Calculated properties

r2SCAN+rVV10 predicts that a single layer of NbOI2-type NbOBr2 (at +4% strain along the metal-oxygen chain axis with the other axis held, uniform polarization reversal at fixed lattice, s is the path length over all atoms) (remark: not checked against measurements) has a polar displacement of the metals along the metal-oxygen chain axis at s = 0.11 Å of 0.22 Å, a polar displacement of the metals along the metal-oxygen chain axis at s = 0.18 Å of 0.18 Å, a polar displacement of the metals along the metal-oxygen chain axis at s = 0.27 Å of 0.12 Å, a polar displacement of the metals along the metal-oxygen chain axis at s = 0.41 Å of 0.02 Å and a polar displacement of the metals along the metal-oxygen chain axis at s = 0.51 Å of 0.00 Å.